First-principles data

## Fe3Ni (space group P6_3/mmc, #194), (20-21) facet
DFT (r2SCAN) results
electron work function: 4.64 eV